| Crystal | Symmetry | System | Theory | Remark | Result |
|---|---|---|---|---|---|
| wurtzite GaN | #186 | gallium-site boron next to gallium-site magnesium, charge 0, C1 symmetry, local vibrational mode: the 9th highest of 9, in a phonon gap | r²SCAN | its lab check passed, but had no case like this | ¹¹B→¹⁰B isotope shift of the harmonic frequency for the defect's B atom 3.4 cm^-1 |
| a 4-atom Co cluster on θ-TaN(0001), with a full layer of NH in the places of the next N | - | unreacted with the surface | r2SCAN+rVV10 | this method missed its lab check; rests on an intact structure that is metastable against reacting with the surface; the program warned about an electronic state; the slab's magnetism may be an artefact; an idealized termination | E(heaped or upright) − E(flat-lying) -0.40 eV |
| α-quartz SiO$_{2}$(0001) with Si–O–Si bridges closing the surface and no hydroxyls | - | surface O atom (bonded to 2 Si, and to Al of the adsorbate; 0.2 Å above the adsorbate-free surface's top heavy atom) beside intact adsorbed AlCl3, coverage 0.70 per nm² | PBEsol ΔSCF on r2SCAN+rVV10 geometries | its lab check passed, but had no case like this | O 1s core ionization energy (relative to the vacuum level of the surface with no adsorbate, calibrated using one experimental peak) 539.46 eV; ΔE$_{B}$(O 1s) relative to the substrate line 1.18 eV |
| gas-phase ion-pair formation e⁻ + Si(OMe)3(Me-amd) → Si(OMe)2(Me-amd)⁺ + OCH3⁻ + e⁻ | - | Me-amd: N,N'-dimethylacetamidinato | r2SCAN-D4//ωB97X-D3(BJ) | not checked against measurements | thermochemical threshold at 0 K 7.42 eV |
| amorphous indium gallium zinc oxide with an atomic ratio of In:Ga:Zn = 1:1:4 | - | O atom (bonded to 1 Ga and 3 Zn; 2.72 Å from the defect) at an O vacancy with one H 3.8 Å away (charge -1; as H on metal; the missing O was bonded to 1 In, 1 Ga and 2 Zn; the metals nearest to the vacant site are Zn at 1.6 Å, In at 1.6 Å, Zn at 2.1 Å, Zn at 2.4 Å and Ga at 2.9 Å) | r²SCAN | not checked against measurements; a learned potential made the glass; it may ionize in a larger cell; metals trap two of the electrons, and in HSE06 such forms are almost never as stable as charge +1; without the cell's charged background, about 0.2 eV higher per unit of positive charge; with the core hole its sign may differ | initial-state chemical shift of the O 1s binding energy from its mean in the defect-free film 0.65 eV; O 1s binding energy shift in the initial-state approximation, relative to the same atom without the defect -0.03 eV |
| decomposition of surface-bound cyclo[CH(SiCl$_{3}$)CHCHCHCH] to surface cyclopentadienyl and surface SiCl$_{3}$ on Mo$_{5}$Si$_{3}$(110) terminated by Si | - | - | optB88-vdW//rev-vdW-DF2 | the same calculation in rev-vdW-DF2 missed its lab check | E$_{a}$ from the adsorbed reactant 1.85 eV; energy of the activated complex relative to the reactant in the gas phase 0.17 eV |
| β-Ga$_{2}$O$_{3}$ | #12 | oxygen-site chlorine next to gallium-site lithium, charge +1, spin 1, on the Ga site with 4 O at a mean 1.84 Å and the O site with 3 Ga at a mean 1.91 Å, about Cs symmetry, nucleus: O with 3 Ga at 1.86 to 2.04 Å, 2.4 Å from the atom with the most spin, mean of 2 alike | HSE | - | isotropic hyperfine parameter a for ¹⁷O -22.3 MHz; ¹⁷O anisotropic hfi parameter (A∥ − a)/2 -15.4 MHz; eQV_zz/h at the ¹⁷O nucleus 2.42 MHz; electric field gradient asymmetry parameter 0.15; Voronoi spin population of the atom 0.177 electrons; s-orbital spin population in the atom's PAW sphere 0.007 electrons |
| reaction Si$_{2}$H$_{6}$* → 2 SiH$_{3}$* on Si-terminated NbSi$_{2}$(10$\bar{1}$2) precovered with 5.2 I per nm² | - | 1.53 nm² cell | harmonic transition-state theory on optB88-vdW//rev-vdW-DF2 | the same calculation in rev-vdW-DF2 missed its lab check on clean surfaces' barriers; the layer rearranges into a higher form than its reference, and a lower one may exist; an adsorbed state may be short-lived; no saddle, and the path may rise further | 300 °C reverse rate constant per site at unit coverages, log10(k/s⁻¹) -9.7 |
| K/Ta co-doped perovskite BaTiO$_{3}$ (1 K_Ba + 1 Ta_Ti per 8 f.u.) | - | one quasi-random cell, stress-free | GGA-PBEsol | not checked against measurements | energy with respect to 0.875 BaTiO$_{3}$ + 0.125 KTaO$_{3}$ in their perovskite phases 23.5 meV per formula unit |
| saturated AlN(10$\bar{1}$0) with one Al–OH bond per topmost Al and one N–H bond per topmost N | - | band of the Al-O stretch of OH bonded to Al (mixed with the bend of OH bonded to Al; motion of the slab's own bonds; 4 modes per cell) at the reacting site before the step O-H* + HfCl4 → O-HfCl3* + HCl, 0.9 nm² cell | GGA-PBEsol | - | intensity-weighted mean harmonic frequency 765 cm^-1 |
| aqueous cleavage of the Si-H bond of SiH(NH2)2-H (a cluster model of hydrogen-rich nitride or polysilazane) by HF | - | 3 further explicit waters, etchant at 1 mol/L, associative path | DLPNO-CCSD(T)/CBS//B3LYP-D4 plus ωB97M-V/SMD solvation | this method missed its lab check; the change with temperature is unreliable; probably overstates the barrier, as another protonated group would leave first | log10 of the reaction rate per bond in 1/s from the Eyring equation at 80 °C with 1 M etchant -0.5 |
| the reaction MoO2Cl2* → MoOCl2* + O* on Mo(321) precovered with 7.2 CH3 per nm² | - | 1.11 nm² cell | harmonic transition-state theory on RPBE//rev-vdW-DF2 | the saddle has no imaginary mode on a rigid slab; the layer rearranges into a higher form than its reference, and a lower one may exist; the search may have missed a lower arrangement of the layer; may be too fast, as any rise to the separated fragments isn't counted | log10(reaction probability per collision from the gas) at 300 °C, site blocking by the layer ignored -1.9 |
| aqueous cleavage of the Si-O bond of Si(OH)3-OAs(OH)2 (a cluster model of arsenic-doped oxide) by H3PO4 with H3O⁺ | - | 3 further explicit waters, etchant at 1 mol/L, its parts already together, associative path | PBE0-D3(BJ)/SMD//B3LYP-D4 | this method missed its lab check | Gibbs free energy barrier at 25 °C (largest rise from the reactants or any preceding minimum) 52.3 kJ mol⁻¹; base-10 logarithm of the per-bond Eyring rate in s⁻¹ at 25 °C and a pre-associated etchant concentration of 1 mol L⁻¹ 3.6 |
| 4H-SiC | #186 | carbon-site niobium, 4H polytype, quasi-cubic (k) C site, charge +1, Nb relaxed off the site | HSE06 (partly with r2SCAN force constants) + T-matrix | not checked against measurements; the defect's scattering is probably a little low; a charged defect's resonance can depend on the cell's size; from a small supercell, whose images affect the defect strongly | lowest resonance frequency of phonon scattering from scattering phase shifts, sharp and broad resonances alike 4.2 THz |
| hydroxylated m-HfO$_{2}$($\bar{1}$11) with 2.3 terminal OH, 2.3 bridging OH and 2.3 H$_{2}$O per nm² | - | adsorbed product of the step O-H* + MgCp2 → O-Mg(C5H5)* + CpH, coverage 0.76 per nm² | r2SCAN on r2SCAN+rVV10 geometries | the product may have lower forms | vacuum level with the adsorbate relative to that of the adsorbate-free surface 0.22 eV |
| amorphous Ga-Zn oxide (Ga:Zn = 1:2) | - | O atom (of a hydroxyl; neighbours Ga at 1.92 Å (which has 4 O), Zn at 2.03 Å (4 O), Zn at 2.25 Å (5 O); H at 0.982 Å; 0.98 Å from the defect) at an O vacancy holding two H (charge +2; as one H on metal and a hydroxyl; the missing O was bonded to 4 Zn; nearest metals Zn at 1.8 Å, Zn at 1.9 Å, Zn at 2.1 Å, Zn at 2.4 Å and Zn at 3.4 Å) | r2SCAN ΔSCF | a learned potential made the glass; without the cell's charged background, about 0.2 eV higher per unit of positive charge | O 1s BE shift vs. mean O BE of the defect-free film 1.23 eV |
| H interstitial in an amorphous In-Hf mixed oxide (In:Hf = 5:1 by moles of metal) | - | 155-atom sample no. 6, Fermi level at the conduction band minimum, against ½H2 | DD-PBE0 | a learned potential made the glass; the activation energy is too high, to judge by measurements on In-Ga-Zn oxides | E$_{f}$ + E$_{m}$ (lowest formation energy, long-range migration barrier), q = +1 0.55 eV |
| amorphous In-Zn oxide (In:Zn = 5:1) | - | In atom (bonded to 6 O at 2.07 to 2.33 Å), defect-free, quenched sample 4 | r2SCAN with semicore states | such values missed their lab check, which had only other elements; a learned potential made the glass | ¹¹⁵In quadrupolar coupling constant C_Q -185 MHz |
| rutile GeO$_{2}$ (P42/mnm) with a 3.12% Cl fraction on the O sublattice (2.2×10²¹ cm⁻³) | - | periodic array of neutral dopants, at the undoped r2SCAN lattice, no spin-orbit coupling | LAK on r2SCAN geometries | not checked against measurements | Fermi velocity relative to that of the undoped band, corrected for supercell zone folding 0.91; Bloch character of the unfolded band at the Fermi energy 93 %; contribution of chlorine orbitals to the band on the Fermi surface (FS) 3.1 %; projection of the pristine host band onto the atom the dopant replaces, at the Fermi surface 1.4 % |
| breakup of surface-bound CC(O)O into adsorbed CO$_{2}$ and a C adatom on the (10$\bar{1}$5) face of ruthenium already carrying 14.8 oxygen atoms per square nanometer | - | 1.35 nm² cell | r2SCAN+rVV10//rev-vdW-DF2 | the same calculation in rev-vdW-DF2 missed its lab check on clean surfaces' barriers; the layer rearranges into a higher form than its reference, and a lower one may exist; the search may have missed a lower arrangement of the layer | E$_{a}$ from the adsorbed reactant 0.59 eV |
| association complex formed by Zr(CH$_{3}$)$_{3}$Cl and Al(CH$_{3}$)$_{3}$ in the gas phase before they exchange ligands to yield Zr(CH$_{3}$)$_{4}$ and Al(CH$_{3}$)$_{2}$Cl | - | singlet | PW6B95-D3(BJ)//ωB97X-D3(BJ) | not checked against measurements | enthalpy at 298 K with respect to the infinitely separated reactants -80.9 kJ mol⁻¹ |
| zinc-blende SiGe | F-43m | Y on Si's site, an ordered alloy, charge 0, spin 1/2, about Cs symmetry, nucleus: Ge with 4 Si at 2.40 to 2.42 Å, 3.24 Å from the atom with the most spin | DD-PBE0 on HSE06 geometries | sensitive to the k-mesh | Voronoi spin population of the atom 0.020 electrons |
| zinc-blende GaP | - | gallium-site zirconium, charge -1, spin 1, about Td symmetry, nucleus: P with 3 Ga at 2.33 to 2.34 Å and 1 Zr at 2.51 Å, 2.51 Å from the atom with the most spin, mean of 4 alike | HSE | the isotropic part lacks core polarization | isotropic ³¹P hyperfine coupling constant -48.0 MHz; anisotropic part of the ³¹P hyperfine tensor, (A∥ − a$_{iso}$)/2 -0.86 MHz |
| C on O's site with added F near the interface of amorphous HfO2 on amorphous InGaZnO4 | - | 0.9 Å into the amorphous InGaZnO4 from interface 1 | HSE | one site in one model; a metastable level; the glass itself may hold the carrier; includes a wider rearrangement of the stack; this method missed its lab check | thermodynamic charge-state transition energy (+2/+1) measured from the valence band top of amorphous InGaZnO$_{4}$ 2.52 eV |
| bixbyite Y$_{2}$O$_{3}$ | - | yttrium-site calcium next to oxygen-site nitrogen, charge +2, spin 1, on the Y site with 6 O at a mean 2.28 Å, about C1 symmetry, nucleus: N with 1 O at 1.26 Å, 1 Ca at 2.45 Å and 2 Y at 2.67 to 2.70 Å, part of the defect and with the most spin | HSE | - | atomic p spin population ρ$_{p}$ (PAW sphere) 0.865 electrons |
| the reaction CH3CHC* → CH2CHC* + H* on Al/Cu-terminated θ-CuAl2(101) | - | - | rev-vdW-DF2 | - | TS C···H distance (bond cleavage) 1.84 Å; magnitude of the TS imaginary frequency with the slab atoms held fixed 503 cm^-1; q$_{ads}$(TS), net Bader charge -1.97 e; ΔZPE‡ (forward) -0.18 eV |
| W(110), with half a layer of O in threefold hollows (2×1) | - | Zn atom (in C2H5Zn; bonded to C, and to 3 W of the surface) of the adsorbed product of the step ZnEt2 → ZnEt* + Et*, coverage 0.88 per nm² | r2SCAN+rVV10 | the product may have lower forms | d_Zn-C 1.95 Å; shortest adsorbate–surface Zn–W distance 2.76 Å; max. Zn-W bond length (adsorbate-substrate) 2.81 Å; height h above the top non-H atom of the adsorbate-free slab 1.1 Å |
| reaction Ir(EtCp)(CO)2* → Ir(CO)2* + (EtCp)* on Ir(111) precovered with 1.9 (EtCp) per nm² | - | 1.61 nm² cell | harmonic transition-state theory on rev-vdW-DF2 | this method missed its lab check on clean surfaces' barriers; the barrier may be too high, as the path starts above the reactants' lowest state; may be too fast, as any rise to the separated fragments isn't counted | log10(reaction probability per collision from the gas) at 300 °C, site blocking by the layer ignored 0.0 |
| WSi$_{2}$ | #139 | silicon-site calcium, rich limits set by the pure elements or spontaneous vacancies, ignoring other compounds | RPBE on r2SCAN geometries | not checked against measurements; may not be converged with the cell's size | Ca impurity formation energy in the W-rich limit, referenced to bulk Ca 3.32 eV; Ca impurity formation energy in the Si-rich limit, referenced to bulk Ca 3.77 eV |
| Ti diffusion along the coincidence interface of Mo(001) with TiN(001) | - | matched at 8:9 surface cells, rotated by 45°, TiN strained by -0.7% and -0.7% | GGA-PBEsol | the same calculation in r2SCAN missed its lab check; an idealized interface | segregation energy relative to the most stable site in bulk Mo (negative = favourable) -0.22 eV |
| TaB$_{2}$ | #191 | tantalum-site rhenium | PBEsol on r2SCAN geometries | not checked against measurements | defect formation energy of dissolved Re, chemical potentials fixed by bulk Re and bulk Ta 2.78 eV |
| aqueous conversion of [Ce(CH3O3S)(H2O)8]²⁺ (tricapped trigonal prismatic, doublet, ligand bound by 1 sulfuryl O) to [Ce(CH3O3S)(H2O)7]²⁺ (square antiprismatic, doublet, ligand bound by 1 sulfuryl O) | - | balanced by liquid water; ligand, in any protonation state: methanesulfonate | r2SCAN-D4/SMD//B3LYP-D4 with no outer waters | not checked against measurements; Ce's f orbital was held fixed, which can move it by several kJ/mol | change in standard Gibbs free energy at 25 °C 0.3 kJ mol⁻¹ |